PBEsol run on Ca₂Ti₂SnSiO₁₀ (C2, No. 5), under biaxial strain of +2.25% in the (010) plane finished: wavenumber of the lowest-lying optical phonon at the Brillouin zone centre (negative if imaginary) = -186.0 cm-1